Nb_4 cluster adsorbed on W(110), unreacted with the surface by RPBE (remark: the same calculation in r2SCAN+rVV10 missed its lab check) → energy of the heaped or upright form less the flat-lying form 2.42 eV
supported Rh2 cluster on CH3-modified SiO2(101) (α-cristobalite phase, Si-CH3 density 4.9 nm⁻²), unreacted with the surface by r2SCAN+rVV10 (remark: this method missed its lab check; rests on an intact structure that is metastable against reacting with the surface) → energy of the heaped or upright form less the flat-lying form 0.45 eV
Au_6/ML-MoS2 (ML = monolayer), unreacted with the surface by RPA@PBEsol//r2SCAN+rVV10 (remark: the flat form isn't level; not checked against measurements; its convergence wasn't tested) → energy of the heaped or upright form less the flat-lying form -0.16 eV
adsorbed platinum cluster of 5 atoms on the clean Ti-terminated TiN(111) surface, unreacted with the surface by RPBE (remark: the same calculation in r2SCAN+rVV10 missed its lab check; a larger cell may hold a lower, longer shape; the slab's magnetism may be an artefact) → energy of the heaped or upright form less the flat-lying form 2.86 eV
a 4-atom W cluster on Si(111), with one CH3 on each top Si atom, unreacted with the surface by r2SCAN+rVV10 (remark: this method missed its lab check; rests on an intact structure that is metastable against reacting with the surface; the program warned about an electronic state) → energy of the heaped or upright form less the flat-lying form -0.34 eV
a 4-atom Zn cluster on monolayer WSe2, unreacted with the surface by GGA-PBEsol (remark: the same calculation in r2SCAN+rVV10 missed its lab check) → energy of the heaped or upright form less the flat-lying form -0.22 eV